Computed values

r²SCAN+rVV10 gives non-polar Pbcn-phase Hf0.5Zr0.5O2:Sn (6.25% cation-site substitution) with uncompensated vacancies on 1.56% of the O sites (cell and ions relaxed to zero stress, single Hf15Zr15Sn2O63 SQS cell) a mean atomic charge of Sn from Bader analysis of 2.04 e, a mean atomic charge of Hf from Bader analysis of 2.73 e, a mean atomic charge of Zr from Bader analysis of 2.70 e and a mean atomic charge of O from Bader analysis of -1.36 e.

r²SCAN+rVV10 predicts that P42/nmc tetragonal ZrO2 containing 25% tin on the metal sites (cell and ions relaxed to zero stress, single Zr24Sn8O64 SQS cell) (remark: the tetragonal cell is distorted, and is tetragonal only on average) has a mean atomic charge of Sn from Bader analysis of 2.59 e, a mean atomic charge of Zr from Bader analysis of 2.70 e and a mean atomic charge of O from Bader analysis of -1.34 e.

r²SCAN+rVV10 gives monoclinic ZrO2 (P21/c) with 3.12% of its metal sites occupied by Sn and 3.12% of its O sites empty, the vacancies being uncompensated (cell and ions relaxed to zero stress, single Zr31SnO62 SQS cell) a mean atomic charge of Sn from Bader analysis of 0.44 e, a mean atomic charge of Zr from Bader analysis of 2.67 e and a mean atomic charge of O from Bader analysis of -1.34 e.

r²SCAN+rVV10 gives antipolar orthorhombic (Pbca) HfO2 with Sn on 6.25% of the cation sites and uncompensated vacancies on 1.56% of the O sites (stress-free, one quasi-random Hf30Sn2O63 cell) a mean atomic charge of Sn from Bader analysis of 2.04 e, a mean atomic charge of Hf from Bader analysis of 2.73 e and a mean atomic charge of O from Bader analysis of -1.36 e.